Compound; Case; Functional; N(E) within ~0.2 eV of E_F [states/eV per atom]; Fermi velocity averaged over the Fermi surface [10⁵ m/s]; E(ε) − E(0) [meV atom⁻¹]; Tension-positive uniaxial stress [GPa]
rock-salt NTi; uniaxial [001] strain of -0.8%; GGA-PBE; 0.421; 7.070; 1.113; -4.536